Simulation summary

crystal; symmetry; method; remark; mixing energy relative to InBiO₂ and InSbO₂ in the R3̄m structure [meV per atom]
In₂BiSbO₄; No. 10; SCAN; doubtful: it includes the strain energy of another functional's geometry; -0.626
In₄BiSb₃O₈; No. 166; r²SCAN; doubtful: the cell and its end members may not have kept one structure; -2.628